Task: estimate the HSE result for monoclinic CaGe3S4 in Pm.
Answer: calculated bandgap energy 1.09 eV

Q: What does GGA-PBEsol give for rhombohedral Sc2SiTe in R-3m (+1% equibiaxial strain in (10-10))?
A: The average volume per atom is 22.4 Å³/atom.

Q: What does GGA-PBEsol give for tetragonal BaSr2PbSb2O in I4mm?
A: The E_form is -1.34 eV/atom.

Task: estimate the GGA-PBEsol result for MgZn2S2Se in P3m1 (remark: without LO-TO splitting).
Answer: highest Γ-point phonon frequency 356 1/cm